Simulation summary

We ran r2SCAN meta-GGA on triclinic Zr9LaO20 (P1) and found that its n(La 5d) per atom summed over filled states is 1.2, its centroid of the occupied La 5d PDOS (E_VBM = 0) is -2.77 eV, its n(La 4f) per atom summed over filled states is 0.2, its centroid of the occupied La 4f PDOS (E_VBM = 0) is -1.54 eV, its n(Zr 4d) per atom summed over filled states is 1.7 and its centroid of the occupied Zr 4d PDOS (E_VBM = 0) is -3.17 eV.